[r²SCAN+rVV10] orthorhombic (Pca2_1) HfO2(001) ferroelectric capacitor with Al(111) electrodes at zero bias, MFM stack with abrupt interfaces, single-domain FE of 8 cation layers, FCC aluminum strained to the FE lattice, P counted from nonpolar cubic fluorite (remark: not checked against measurements): mean bulk cation–anion polar displacement along the out-of-plane direction = 0.29 Å
[r²SCAN+rVV10] thin-film Al0.67Sc0.33N(0001) capacitor (wurtzite phase, SrO-terminated SrMoO3(001) electrodes, short-circuited), 8 cation planes thick, ordered alloy with zigzag chains of the rarer cation, cubic perovskite SrMoO3 strained to fit the film, abrupt single-domain model (remark: not checked against measurements): mean bulk cation–anion polar displacement along the out-of-plane direction = 0.50 Å
[r²SCAN+rVV10] shorted metal-insulator-metal capacitor with RuAl(110) electrodes and a wurtzite GaN(0001) dielectric, 8-cation-plane slab, RuAl in the CsCl structure epitaxially strained to the slab, atomically abrupt contacts, no domain walls (remark: not checked against measurements): mean bulk cation–anion polar displacement along the out-of-plane direction = 0.64 Å
[r²SCAN+rVV10] a shorted capacitor of wurtzite GaN (0001) between Mo-ended MoN(0001) electrodes, 8 cation planes thick, NiAs-type MoN strained to fit the film, single domain (remark: not checked against measurements): mean bulk cation–anion polar displacement along the out-of-plane direction = 0.64 Å
[r²SCAN+rVV10] a shorted capacitor of wurtzite Ga0.67Sc0.33N (0001) between N-ended WN(0001) electrodes, 8 cation planes thick, ordered alloy with zigzag chains of the rarer cation, NiAs-type WN strained to fit the film, abrupt single-domain model (remark: not checked against measurements): mean bulk cation–anion polar displacement along the out-of-plane direction = 0.58 Å
[r²SCAN+rVV10] TiB2(0001)/w-Al0.67Sc0.33N(0001)/TiB2(0001) junction in short circuit with Ti termination of both electrodes, film thickness: 8 cation planes, alloy order: zigzag minority-cation chains, electrodes: AlB2-type TiB2 strained to the film, interfaces: abrupt, single domain (remark: not checked against measurements): mean bulk cation–anion polar displacement along the out-of-plane direction = 0.50 Å
[r²SCAN+rVV10] orthorhombic (Pca2_1) Hf0.5Zr0.5O2(001) ferroelectric capacitor with Pt(110) electrodes at zero bias, 8 cation layers thick, ordered alloy, fcc Pt strained to match the film, abrupt interfaces, single domain, polarization relative to cubic fluorite (remark: not checked against measurements): mean bulk cation–anion polar displacement along the out-of-plane direction = 0.29 Å
[r²SCAN+rVV10] hexagonal wurtzite Al0.67Sc0.33N(0001) slab between the Ta-terminated (111) surfaces of two TaN electrodes shorted together, idealized single-domain stack with sharp interfaces, film of 8 cation planes with minority cations ordered in zigzag chains, its in-plane lattice imposed on TaN (NaCl prototype) (remark: not checked against measurements): mean bulk cation–anion polar displacement along the out-of-plane direction = 0.50 Å
[r²SCAN+rVV10] orthorhombic (Pca2_1) HfO2(001) ferroelectric capacitor with Pd(111) electrodes at zero bias, MFM stack with abrupt interfaces, single-domain FE of 8 cation layers, FCC palladium strained to the FE lattice, P counted from nonpolar cubic fluorite (remark: not checked against measurements): mean bulk cation–anion polar displacement along the out-of-plane direction = 0.29 Å
[r²SCAN+rVV10] orthorhombic (Pca2_1) Hf0.5Zr0.5O2(001) ferroelectric capacitor with W(110) electrodes at zero bias, t_FE = 4 cation layers, cation-ordered, W (bcc) strained to the FE, abrupt interfaces, single domain, P referenced to Fm-3m fluorite (remark: not checked against measurements): mean bulk cation–anion polar displacement along the out-of-plane direction = 0.29 Å
[r²SCAN+rVV10] shorted FeCAP made of (001)-oriented Pca21 Hf0.5Zr0.5O2 and (111)-oriented, tantalum-terminated TaN electrodes, d = 8 cation planes, ordered cation sublattice, B1-phase TaN strained to be commensurate with the film, one domain, abrupt junctions, P referred to the cubic fluorite parent phase (remark: not checked against measurements): mean bulk cation–anion polar displacement along the out-of-plane direction = 0.29 Å
[r²SCAN+rVV10] short-circuited W(110)/wurtzite AlN(0001)/W(110) capacitor, 6 cation layers thick, bcc W strained to match the film, abrupt interfaces, single domain (remark: not checked against measurements): mean bulk cation–anion polar displacement along the out-of-plane direction = 0.59 Å
[r²SCAN+rVV10] short-circuited RhAl/PbTiO3/RhAl (001) heterostructure with Rh-terminated RhAl and with PbTiO3 in the tetragonal P4mm phase, 16 cation planes thick, ending in TiO2 below and PbO above, CsCl-type RhAl strained to fit the film, abrupt single-domain model, polarized toward the top interface (remark: not checked against measurements): mean bulk cation–anion polar displacement along the out-of-plane direction = 0.41 Å
[r²SCAN+rVV10] hexagonal wurtzite AlN(0001) slab between the O-terminated (100) surfaces of two RuO2 electrodes shorted together, 8 cation monolayers, rutile-phase RuO2 epitaxially strained to the film, monodomain (remark: not checked against measurements): mean bulk cation–anion polar displacement along the out-of-plane direction = 0.59 Å
[r²SCAN+rVV10] short-circuited Cu/o-Hf0.5Zr0.5O2/Cu heterostructure (polar Pca2_1 phase, all layers (111)-oriented), 6 cation layers thick, ordered alloy, fcc Cu strained to match the film, abrupt interfaces, single domain, polarization relative to cubic fluorite (remark: not checked against measurements): mean bulk cation–anion polar displacement along the out-of-plane direction = 0.17 Å
[r²SCAN+rVV10] a shorted capacitor of tetragonal (P4mm) KNbO3 (001) between Ir-ended IrAl(001) electrodes, 17 cation planes thick, ending in KO, CsCl-type IrAl strained to fit the film, abrupt single-domain model (remark: not checked against measurements): mean bulk cation–anion polar displacement along the out-of-plane direction = 0.14 Å